{"formula": "Al3 In4 P6 Sb1", "sg": "R3m, rhombohedral", "case": "in the unit cell of In4Ga3P6Sb", "xc": "PBEsol", "electron effective mass [m_e]": 0.10}
{"formula": "S", "sg": "C2/c, monoclinic", "case": "shear strain of +1.5% between the [010] and [001] directions", "xc": "LDA", "remark": "doubtful", "electron effective mass [m_e]": 0.30}
{"formula": "Ca2MgSi2Se7", "sg": "P-421m", "xc": "PBEsol", "electron effective mass [m_e]": 0.32}
{"formula": "Li4Sr4As3P", "sg": "Pm", "case": "at 2 GPa", "xc": "BEEF-vdW", "electron effective mass [m_e]": 0.51}
{"formula": "Au2 K1 P1", "sg": "I-42d, tetragonal", "case": "ε_biax = -0.75% in the (001) plane", "xc": "TPSS", "electron effective mass [m_e]": 0.13}
{"formula": "Pd1 S6 Zr2", "sg": "P-1, triclinic", "xc": "rev-vdW-DF2", "electron effective mass [m_e]": 0.39}
{"formula": "S1 Se1 W1", "sg": "P-6m2, hexagonal", "case": "(0001) plane strained biaxially by +1%, remaining dimensions unchanged", "xc": "LDA", "electron effective mass [m_e]": 0.41}
{"formula": "C1 S2", "sg": "P4_2/mnm, tetragonal", "xc": "vdW-DF-cx", "remark": "doubtful", "electron effective mass [m_e]": 1.17}
{"formula": "CH7N7O4", "sg": "Pc, monoclinic", "case": "ε_biax = +3.6% in the (001) plane", "xc": "LDA", "remark": "doubtful", "electron effective mass [m_e]": 8.30}
{"formula": "Li10 P2 S12 Si1", "sg": "P4_2mc, tetragonal", "xc": "r²SCAN", "electron effective mass [m_e]": 0.56}
{"formula": "Ba2 O8 Si3", "sg": "P2_1, monoclinic", "case": "ε_biax = -1.5% in the (001) plane", "xc": "PBEsol", "remark": "doubtful: the cell isn't fully relaxed", "electron effective mass [m_e]": 0.45}
{"formula": "Ca1 F1 O1", "sg": "C2/m, monoclinic", "case": "ε_biax = +1.2% in the (001) plane", "xc": "r2SCAN+rVV10", "electron effective mass [m_e]": 1.28}
{"formula": "double perovskite Ca3WO6", "case": "uniaxial [100] strain of +1.2%", "xc": "PBEsol", "electron effective mass [m_e]": 1.08}
{"formula": "Hg2 S7 Zn5", "sg": "R3m, rhombohedral", "xc": "HSE06", "electron effective mass [m_e]": 0.20}
{"formula": "Ag2 Al1 In1 O4", "sg": "P2/m, monoclinic", "xc": "optB86b-vdW", "electron effective mass [m_e]": 0.37}
{"formula": "InSe", "case": "sheet, -0.8% uniaxial strain along a shortest lattice vector", "xc": "r²SCAN", "electron effective mass [m_e]": 0.20}
{"formula": "C7H5P", "sg": "Pc", "xc": "r2SCAN+D3(BJ)", "electron effective mass [m_e]": 2.16}
{"formula": "C4 S6", "sg": "P2_1/c, monoclinic", "case": "pressure: 1.5 GPa", "xc": "r2SCAN+D3(BJ)", "remark": "doubtful", "electron effective mass [m_e]": 1.09}
{"formula": "Mg1 O5 V2", "sg": "Cmcm, orthorhombic", "xc": "PBEsol", "electron effective mass [m_e]": 2.27}
{"formula": "S6 Sn1 Zr2", "sg": "P-3m1, trigonal", "xc": "HSE06+D3", "electron effective mass [m_e]": 0.58}
{"formula": "Mo1 Se2", "sg": "P-6m2, hexagonal", "xc": "HSE06+D3", "electron effective mass [m_e]": 0.55, "observed": "Mo1 Se2 (P63/mmc): electron mass 0.8 m_e (monolayer)"}
{"formula": "PbSnSeTe", "sg": "P63mc", "xc": "HSE06", "electron effective mass [m_e]": 0.31}
{"formula": "Be3 Cd2 Se5", "sg": "I-4m2, tetragonal", "xc": "revTPSS", "electron effective mass [m_e]": 0.17}
{"formula": "C3H6Cl6Si3", "sg": "P-1, triclinic", "case": "pressure: 0.5 GPa", "xc": "rev-vdW-DF2", "remark": "doubtful", "electron effective mass [m_e]": 2.84}
{"formula": "C10H10F4N2Zn", "sg": "P2_1/c, monoclinic", "xc": "HSE06+D3(BJ)", "electron effective mass [m_e]": 2.60}
{"formula": "Cd3 S1 Te4 Zn2", "sg": "Cm, monoclinic", "case": "pressure: 3 GPa", "xc": "PBEsol", "electron effective mass [m_e]": 0.08}
{"formula": "Cu2 Li1 S3 Se1 Ta1", "sg": "C2, monoclinic", "xc": "r²SCAN", "remark": "doubtful", "electron effective mass [m_e]": 1.05}
{"formula": "chalcopyrite AgGaS2", "case": "(100) plane strained biaxially by +1.6%, remaining dimensions unchanged", "xc": "r²SCAN", "electron effective mass [m_e]": 0.17}
{"formula": "NiAg2Mn2O6", "sg": "R-3", "xc": "r²SCAN", "remark": "not the ground state; doubtful", "electron effective mass [m_e]": 1.34}
{"formula": "C4H8N3O4As", "sg": "P1", "case": "at 2 GPa", "xc": "r2SCAN+D3(BJ)", "remark": "doubtful", "electron effective mass [m_e]": 2.35}
{"formula": "C6H4Br2O2S", "sg": "Pc, monoclinic", "case": "(001) plane strained biaxially by +2%, remaining dimensions unchanged", "xc": "r2SCAN+D3(BJ)-ATM", "electron effective mass [m_e]": 1.00}
{"formula": "NaAg2AlF6", "sg": "Fm-3m", "case": "at 6 GPa", "xc": "LDA", "electron effective mass [m_e]": 0.42}